CaCrNpO6 (space group P-31c)
functional: r2SCAN+U
average QTAIM atomic volume of Ca: 12.3 Å³
average QTAIM atomic volume of Cr: 7.7 Å³
average QTAIM atomic volume of Np: 13.3 Å³
average QTAIM atomic volume of O: 14.4 Å³